Simulation summary

With optB86b-vdW on r²SCAN geometries, we obtain for a vanadium-for-Ti substitution in Ti2AlC (P63/mmc, No. 194) (remark: not checked against measurements) a heat of solution of vanadium (references: bulk V and bulk Ti) of 0.41 eV. With r²SCAN+rVV10 on r²SCAN geometries, we obtain for an extra Ti atom in OSG (SiCOH) with a methyl group on every Si (charge 0 e, most stable site in each amorphous cell, cell-averaged) (remark: not checked against measurements; the glass is a bond-switching model) an incorporation energy with respect to bulk Ti of 1.73 eV and a dissolution energy with respect to a free Ti atom of -3.15 eV. With DFT (r2SCAN), we obtain for a Ti-for-Nb substitution (TiNb) in NbAl3 (I4/mmm, No. 139) (chemical potentials bounded by the elemental phases or spontaneous vacancy formation, competing compounds not considered) (remark: not checked against measurements) a defect formation energy of dissolved Ti, Nb-rich chemical potentials, bulk Ti reference of 0.27 eV and a defect formation energy of dissolved Ti, Al-rich chemical potentials, bulk Ti reference of -1.65 eV. Calculations on Zr on Ru's site in RuAl (Pm-3m) with optB86b-vdW on r²SCAN geometries (remark: not checked against measurements) yield a heat of solution of zirconium (references: bulk Zr and bulk Ru) of 0.40 eV. With PBEsol on rescaled r²SCAN geometries, we obtain for one B atom captured by the N monovacancy in Ti2N (P42/mnm, No. 136) (relative to the defect-free crystal, B adjacent to 6 Ti, B2H6 as B source and H2 as by-product, pure N as reservoir for the removed N) (remark: not checked against measurements) an E_sol (no ZPE) of 3.46 eV and an E_sol incl. r2SCAN ZPE of 3.14 eV. Calculations on Ag on Si's site in Mo3Si (Pm-3n) (rich limits set by the pure elements or spontaneous vacancies, ignoring other compounds) with RPBE on r²SCAN geometries (remark: not checked against measurements) yield a defect formation energy of dissolved Ag, Mo-rich chemical potentials, bulk Ag reference of 1.47 eV and a defect formation energy of dissolved Ag, Si-rich chemical potentials, bulk Ag reference of 2.69 eV. With r²SCAN+rVV10 on rescaled r²SCAN geometries, we obtain for N trapped at a vacancy of O in RuO2 (P42/mnm) (N next to 3 Ru, including the vacancy's formation, N taken from NH3 with release of H2, removed O referred to the pure element) (remark: not checked against measurements; run without spin, though r2SCAN would give the crystal moments) an E_sol (no ZPE) of 3.46 eV and an E_sol incl. r2SCAN ZPE of 3.04 eV. With RPBE on rescaled r²SCAN geometries, we obtain for one F atom captured by the N monovacancy in NbN (P-6m2, No. 187) (6 Nb and 8 N around F, counting N vacancy formation relative to pure N, F supplied by HF with loss of H2) (remark: not checked against measurements) an E_sol (no ZPE) of 4.07 eV and an E_sol incl. r2SCAN ZPE of 4.03 eV. Calculations on a Mn-for-Rh substitution (MnRh) in RhAl (Pm-3m, No. 221) (chemical potentials bounded by the elemental phases or spontaneous vacancy formation, competing compounds not considered) with optB86b-vdW on r²SCAN geometries (remark: not checked against measurements) yield a defect formation energy of dissolved Mn, Rh-rich chemical potentials, bulk Mn reference of 1.35 eV and a defect formation energy of dissolved Mn, Al-rich chemical potentials, bulk Mn reference of -0.39 eV. Calculations on an Y-for-Nb substitution (YNb) in NbSi2 (P6222, No. 180) with RPBE on r²SCAN geometries (remark: not checked against measurements) yield a heat of solution of yttrium (references: bulk Y and bulk Nb) of 1.70 eV. Calculations on an excess B atom in non-crystalline Ta36Si14N50 (optimized from starting points in the largest free-volume pockets, avg. over sites) with PBEsol on r²SCAN geometries (remark: not checked against measurements; a learned potential made the glass; the glass settled further at some sites; an estimate, as the glass settled further at some sites) yield an incorporation energy with respect to bulk B of -0.15 eV. Calculations on Sn_i in Si-rich a-SiN:H with 13 at.% H (charge q = +1, E_F − E_VBM = E_g/2, mean of the per-cell minimum-energy sites) with PBEsol on r²SCAN geometries (remark: not checked against measurements; the glass is a bond-switching model) yield an incorporation energy with respect to bulk Sn of 2.28 eV and a dissolution energy with respect to a free Sn atom of -1.29 eV.